DFT results

At the r2SCAN with semicore states level, an O atom (bonded to 2 Ga and 1 Zn at 1.83 to 1.99 Å) in low-density a-InGaZnO4 (ρ = 5.53 g/cm³) (quenched structure 6, no defects) (remark: such values missed their lab check; a learned potential made the glass) shows a nuclear quadrupole coupling constant C_Q of ¹⁷O of 4.66 MHz.